DFT results

Ti7Sn4 (R-3m) by MACE-MPA-0 (machine-learned potential) -> bulk modulus B0 103 GPa
Ru6Al4SiGe (#12), -0.5% uniaxial strain along [100] by DFT (LDA) -> density of states within about 0.4 eV of the Fermi energy 0.568 states/eV per atom
Nb2Re2S7Te (#6), +0.5% uniaxial strain along [010] by rVV10 -> atomic volume 20.0 Å3/atom
Zr3GeN (#63) by LDA (VWN) -> density of states within about 0.2 eV of the Fermi energy 0.467 states/eV per atom